Q: What does DFT (PBEsol) give for Sc4RuAg3 (space group P4/mmm)?
A: The lowest zone-centre optic mode frequency (negative when imaginary) is 62.41 cm^-1.

Q: What does PET-OMat-S (machine-learned potential) give for NbNi (space group #51)?
A: The lowest zone-centre optic mode frequency (negative when imaginary) is -37.26 cm^-1.

Q: What does r2SCAN+D3(BJ) give for C34H20F4O2 (space group #2) (under an applied pressure of 6 GPa)?
A: The lowest zone-centre optic mode frequency (negative when imaginary) is 75.95 cm^-1.

Q: What does HSE06 hybrid DFT give for ZrNiZnSi2 (space group #119)?
A: The lowest zone-centre optic mode frequency (negative when imaginary) is 144.1 cm^-1.

Q: What does DFT (PBEsol) give for LaIr2In2 (space group #139)?
A: The lowest zone-centre optic mode frequency (negative when imaginary) is 31.01 cm^-1.

Q: What does DFT (PBEsol) give for GaAl2As3 (space group #156)?
A: The lowest zone-centre optic mode frequency (negative when imaginary) is 59.63 cm^-1.

Task: estimate the DFT (PBEsol) result for K3InH2F4 (space group #12).
Answer: lowest zone-centre optic mode frequency (negative when imaginary) 78.31 cm^-1, mean clamped-ion dielectric constant 2.284 and directionally averaged long-wavelength refractive index 1.511

Task: estimate the DFT (PBEsol) result for Ni3Ag6In2 (space group #12).
Answer: lowest zone-centre optic mode frequency (negative when imaginary) 49.58 cm^-1

Task: estimate the SevenNet-l3i5 (machine-learned potential) result for Ru3IrNiAl5 (space group #99).
Answer: lowest zone-centre optic mode frequency (negative when imaginary) 49.33 cm^-1

Q: What does PET-OMat-S+D3(BJ) (machine-learned potential) give for Rb2CaMgSb2 (space group #115)?
A: The lowest zone-centre optic mode frequency (negative when imaginary) is 59.25 cm^-1.

Task: estimate the MACE-MPA-0 (machine-learned potential) result for V3Mn4Si (space group #47).
Answer: lowest zone-centre optic mode frequency (negative when imaginary) 143.4 cm^-1

Q: What does DFT (PBEsol) give for TiSn (space group P63/mmc)?
A: The lowest zone-centre optic mode frequency (negative when imaginary) is 44.96 cm^-1.

Task: estimate the PET-OMat-S (machine-learned potential) result for Ag2CdSTe (space group #156).
Answer: lowest zone-centre optic mode frequency (negative when imaginary) 29.59 cm^-1

Q: What does vdW-DF2 give for ZnBi2 (space group #164)?
A: The lowest zone-centre optic mode frequency (negative when imaginary) is 61.24 cm^-1.

Task: estimate the PET-OMat-S (machine-learned potential) result for Pd3Cu3Ga2 (space group #47).
Answer: lowest zone-centre optic mode frequency (negative when imaginary) 90.07 cm^-1

Q: What does DFT (PBEsol) give for BaPb3S4 (space group Cmmm)?
A: The lowest zone-centre optic mode frequency (negative when imaginary) is -53.66 cm^-1.